{"compound": "bare Ru(0001) surface", "system": "reaction HfCp(NMe2)3 → C11H22HfN3* + H* (by C-H scission; HfCp(NMe2)3 = (cyclopentadienyl)tris(dimethylamido)hafnium) at a full inhibitor layer of butyltrihydroxysilane (bound by Si(nBu)(OH)3 → SiC4H11O3* + ½ H2; 5.1 per nm²), less one molecule per cell,, 1.57 nm² of surface per supercell", "method": "rev-vdW-DF2//r2SCAN+rVV10", "remark": "not checked against measurements; a higher saddle may lie on the way; an unconfirmed saddle; the reference layer relaxed to a lower form", "transition-state energy referenced to the reactants at infinite separation [eV]": 2.43, "reaction barrier from the adsorbed state [eV]": 3.04, "shift of the transition-state energy by the inhibitor, inhibited less uninhibited surface, each at its best site [eV]": 4.76}
{"compound": "clean (100)-oriented TiN surface", "system": "Mo(CO)6 adsorbed on a full inhibitor layer of hexanethiol (bound by HexSH → C6H13S* + ½ H2; 5.6 per nm²), less one molecule per cell,, lateral cell area 1.78 nm², under 10 Pa of gas", "method": "transition-state theory on r2SCAN+rVV10", "remark": "not checked against measurements; with estimated vibrations", "log10 θeq of the intact molecule at 250 °C, neglecting reactions": -8.1}
{"compound": "bare Mo(110) surface", "system": "reaction Mo(cht)(CO)3 → Mo(cht)(CO)2* + CO* (Mo(cht)(CO)3 = tricarbonyl(cycloheptatriene)molybdenum) at a full inhibitor layer of acetic acid (bound by AcOH → C2H3O* + O* + ½ H2; 3.9 per nm²), less one molecule per cell,, 1.54 nm² of surface per supercell", "method": "r2SCAN+rVV10", "transition-state Mo-C distance of the reacting pairs, shorter of the two [Å]": 2.12, "longer forming-or-breaking Mo-C distance at the TS [Å]": 2.70, "saddle-point distance dTS between the reacting Mo atoms [Å]": 2.79}
{"compound": "chlorinated monoclinic HfO2(-111), with 2.3 terminal Cl and 6.9 bridging Cl per nm²", "system": "reaction Mo(PhEt)2 → Mo(PhEt)* + PhEt (Mo(PhEt)2 = bis(ethylbenzene)molybdenum), 1.31 nm² cell", "method": "r2SCAN+rVV10", "remark": "not checked against measurements; includes the strain of a crowded layer", "adsorbed-product state energy with respect to the isolated reactants [eV]": 0.42, "ΔE_rxn (separated reactants → separated products) [eV]": 1.03, "energy required to desorb the gaseous product [eV]": 0.61}
{"compound": "bare Cu(111)", "system": "reaction HfCp2Me2 → HfC11H13* + CH3* (HfCp2Me2 = bis(cyclopentadienyl)dimethylhafnium) at a full inhibitor layer of aniline (bound by aniline → C6H6N* + ½ H2; 5.4 per nm²), 1.48 nm² cell, gas at 10 Pa", "method": "transition-state theory on optB88-vdW//r2SCAN+rVV10", "remark": "not checked against measurements; a surface atom is drawn up, over an unknown barrier; from a constrained structure, not a true saddle; the final products' energy is unknown; the top may be a constrained point on the way into the layer; with estimated vibrations", "lg(r_net / s⁻¹) per site, competing pathways excluded, T = 150 °C": -43.7, "lg(r_net / s⁻¹) per site, competing pathways excluded, T = 250 °C": -35.8, "lg(r_net / s⁻¹) per site, competing pathways excluded, T = 350 °C": -30.3}
{"compound": "bare W(110) surface", "system": "H2O adsorbed on a full inhibitor layer of (dimethylamino)dimethyl(octyl)silane (bound by SiMe2(nOct)(NMe2) → SiC11H26N* + CH3*; 1.3 per nm²), lateral cell area 1.48 nm², under 10 Pa of gas", "method": "transition-state theory on rev-vdW-DF2//r2SCAN+rVV10", "remark": "r2SCAN+rVV10 missed its lab check on layers' densities and losses", "log10 θeq of the intact molecule at 250 °C, neglecting reactions": -10.0}
{"compound": "a-SiO₂ with an OH site density of 4.1 sites/nm²", "system": "reaction O-H* + Ru(EtCp)2 → O-Ru(EtCp)* + EtCpH (Ru(EtCp)2 = bis(ethylcyclopentadienyl)ruthenium) at a full inhibitor layer of tris(dimethylamino)(methyl)silane (bound by SiMe(NMe2)3 + H* → SiC5H15N2* + C2H7N; 1.4 per nm²), lateral cell area 1.45 nm², under 10 Pa of gas", "method": "transition-state theory on rev-vdW-DF2//r2SCAN+rVV10", "remark": "not checked against measurements; one patch of a glass that a learned potential made; the slab has a lower form; with estimated vibrations", "lg(r_net / s⁻¹) per site, competing pathways excluded, T = 150 °C": -24.5, "lg(r_net / s⁻¹) per site, competing pathways excluded, T = 250 °C": -20.5}
{"compound": "Mo native oxide, modeled as a-MoO₃ with 4.1 OH/nm²", "system": "reaction [C5H4N]H* + Hf(NMe2)4 → [C5H4N]Hf(NMe2)3* + HNMe2 (Hf(NMe2)4 = tetrakis(dimethylamido)hafnium) at a full inhibitor layer of pyridine (bound by pyridine → C5H4N* + H*; 2.0 per nm²), 1.46 nm² of surface per supercell", "method": "optB88-vdW//r2SCAN+rVV10", "remark": "not checked against measurements; from a constrained structure, not a true saddle; its electronic state is in doubt; one patch of a glass that a learned potential made", "transition-state energy referenced to the reactants at infinite separation [eV]": -1.20, "reaction barrier from the adsorbed state [eV]": 0.12}